crystal  space group  method  result
TiSnO4  I-4m2  r2SCAN  bulk modulus 187 GPa
CoTiF6  C2/m  r2SCAN+U  average volume per atom 14 Å³ per atom
VMoCr2  P4/mmm  r2SCAN  bare plasma frequency ω<sub>pl</sub> 6.06 eV; rms band velocity at the Fermi level 6.66 ×10⁵ m/s; ρλ 9.21 ×10⁻¹⁶ Ω m²; smallest intraband plasma frequency 5.98 eV; plasma frequency along the direction where it is highest 6.22 eV; ρλ along the most favorable axis 8.77 ×10⁻¹⁶ Ω m²
C<sub>10</sub>H<sub>20</sub>N<sub>2</sub>O<sub>8</sub>  Pc  r2SCAN+rVV10  energy offset between the first and second valence bands 0.00 eV
Sc<sub>2</sub>HfAu<sub>3</sub>  Cmmm  r2SCAN  per-atom electron population of the occupied Sc(3d) states 1.8; E<sub>F</sub>-referenced center of mass of the occupied Sc 3d partial DOS -2.45 eV; per-atom electron population of the occupied Hf(5d) states 3.1; E<sub>F</sub>-referenced center of mass of the occupied Hf 5d partial DOS -2.88 eV; per-atom electron population of the occupied Au(5d) states 9.5; E<sub>F</sub>-referenced center of mass of the occupied Au 5d partial DOS -5.37 eV
SrAuSb  I4<sub>1</sub>md  r2SCAN+rVV10  Au–Sb nearest-neighbor distance 2.67 angstrom; Sr–Au nearest-neighbor distance 3.49 angstrom
Fe<sub>4</sub>GaSb<sub>12</sub>  Im-3  r2SCAN  stiffness coefficient c<sub>11</sub> 165 GPa; stiffness coefficient c<sub>12</sub> 28.5 GPa; stiffness coefficient c<sub>44</sub> 41.0 GPa
Y2CoIr3P4  P-4m2  r2SCAN  Ir–P nearest-neighbor distance 2.32 angstrom; Co–P nearest-neighbor distance 2.39 angstrom; Y–P nearest-neighbor distance 3.07 angstrom
CuScSnTe2Se  Cmcm  r2SCAN  Cu–Se nearest-neighbor distance 2.46 angstrom; Cu–Te nearest-neighbor distance 2.59 angstrom; Sc–Se nearest-neighbor distance 2.75 angstrom; Sn–Se nearest-neighbor distance 3.09 angstrom
Ni15CuSn4  P4/mmm  r2SCAN  total spin moment M<sub>spin</sub> with spin–orbit coupling (SOC) 3.19 μB per formula unit
TaCoSi  Pnma  r2SCAN  rigidity modulus 150 GPa; modulus of elasticity 376 GPa; transverse contraction ratio 0.25; ρ 11.4 g/cc; bulk modulus (K) 253 GPa; universal anisotropy factor A<sub>U</sub> 0.19
Ag<sub>4</sub>PuF<sub>10</sub>  I4/m  r2SCAN+U  net spin moment 0.1 μB/atom